DFT results

We ran GGA-PBEsol on NaAlSe2 (R-3m, rhombohedral) and found that its static dielectric constant is 13.5.
We ran r2SCAN meta-GGA on HgGaAlTe3Se (P1, triclinic) (remark: doubtful) and found that its mean electronic relative permittivity is 8.667 and its long-wavelength refractive index (mean over directions) is 2.944.
When Zr4InAl (P-6m2, hexagonal) is calculated with r2SCAN meta-GGA, the lowest optical phonon at the zone centre (negative if imaginary) is 82.06 cm⁻¹.
When FeIrRhGe (F-43m, cubic) is calculated with r2SCAN meta-GGA (remark: doubtful; without LO-TO splitting), the highest zone-center phonon is 221 cm-1.
We ran HISS on Mg2PbHg3Se3Te3 (Cm, monoclinic) and found that its theoretical band gap is 1.54 eV.
When HgHfO3 (R-3c, rhombohedral) is calculated with mBEEF, the hole mass (harmonic mean over directions) is 3.592 m_e.
We ran r2SCAN meta-GGA on Cs3KRb2Au3Br3 (Cm) (on the lattice of Cs3KRb2Au3Cl3) (remark: without LO-TO splitting) and found that its highest zone-center phonon is 119 cm-1.
When Pt2CdGa (P4/mmm) is calculated with PET-OMat-S (machine-learned potential) (remark: without LO-TO splitting), the highest zone-center phonon is 202 cm-1.
When In2AlP2As (P3m1, trigonal) is calculated with N12, the volume is 24.0 Å³/atom.
When ZnNiO2 (Pmmm) is calculated with N12 (remark: doubtful), the hole mass (harmonic mean over directions) is 1.397 m_e.
We ran PET-OMat-S (machine-learned potential) on Nb2VAlN2 (Imm2, orthorhombic) and found that its lowest optical phonon at the zone centre (negative if imaginary) is 171.6 cm⁻¹.
We ran HSE06 hybrid DFT on ZrPtPdIn (F-43m, cubic) and found that its formation energy is -0.97 eV/atom.
When TaIrSi (F-43m, cubic) (-3% uniaxial deformation along [111]) is calculated with r2SCAN meta-GGA, the energy relative to the unstrained cell is 15.27 meV/atom and the uniaxial stress, positive in tension is -9.439 GPa.
When HgIn4As4Se (R3m, rhombohedral) is calculated with GGA-PBEsol, the theoretical band gap is 0.00 eV.
When WNbMoAl (P4mm, tetragonal) is calculated with LAK (remark: doubtful), the mean Fermi velocity is 3.182 10⁵ m/s.
When BaSrTa2O6 (P4/mmm, tetragonal) is calculated with MACE-MPA-0 (machine-learned potential), the elastic constant C44 is 51.79 GPa, the Poisson's ratio (Hill average) is 0.317, the longitudinal speed of sound in a polycrystal is 5.680 km/s, the transverse speed of sound in a polycrystal is 2.941 km/s and the elastic Debye temperature is 409.1 K.
When ScZn3 (Fm-3m, cubic) is calculated with HSE06 hybrid DFT, the theoretical band gap is 0.00 eV.
We ran HISS on B2 PdAl (+1.2% isotropic strain within the (001) plane) and found that its theoretical band gap is 0.00 eV.
When Hg3Se2Te (P3m1, trigonal) is calculated with PET-OMat-S (machine-learned potential), the volume is 32.9 Å³/atom.
When Si7C (P-4m2, tetragonal) (-1.6% isotropic strain within the (110) plane) is calculated with GGA-PBEsol, the density of states within about 0.2 eV of the Fermi level is 0.063 states/eV per atom, the energy relative to the unstrained cell is 5.510 meV/atom and the mean in-plane stress, positive in tension is -3.213 GPa.
When M'-lutetium tantalate (P2/c, monoclinic) is calculated with HSE06 hybrid DFT, the theoretical smallest direct gap is 6.028 eV.
We ran GGA-PBEsol on Ga3AlSb2As2 (Pm, monoclinic) and found that its volume is 25.6 Å³/atom.
We ran revTPSS on iridium dioxide (P42/mnm, tetragonal) (-1% uniaxial deformation along [100]) and found that its density of states within about 0.2 eV of the Fermi level is 0.499 states/eV per atom, its energy relative to the unstrained cell is 0.305 meV/atom and its uniaxial stress, positive in tension is -0.803 GPa.
We ran HISS on WPtHg (P4/nmm, tetragonal) and found that its density of states within about 0.2 eV of the Fermi level is 0.362 states/eV per atom.